{"compound": "Mo2WAl3O12", "space_group": "C2/m", "method": "CHGNet 0.3.0 (machine-learned potential)", "remark": "doubtful: the cells may differ in a second way, such as a distortion that only some of them made, so their differences needn't come from the stated change", "mixing energy relative to WAlO4 and MoAlO4 in the Cmmm structure [meV/atom]": -14.46}
{"compound": "Cu3Ag2Pd4", "space_group": "C2/m, monoclinic", "system": "neutral V_Ag defect, 36-atom cell, from the pure elements", "method": "HSE06", "remark": "doubtful: it includes the strain energy of another functional's geometry", "formation enthalpy [eV]": 1.41}
{"compound": "Al3Ni2Y", "space_group": "P6/mmm, hexagonal", "system": "neutral V_Y defect (6-fold site), 36-atom cell", "method": "r2SCAN", "average outward breathing displacement of the defect's nearest neighbours [Å]": -0.038, "max. displacement of host atoms [Å]": 0.038}
{"compound": "BSe", "space_group": "P-3m1, trigonal", "system": "nanosheet, 1 layer", "method": "LDA", "E_vac − E_CBM [eV]": 2.80}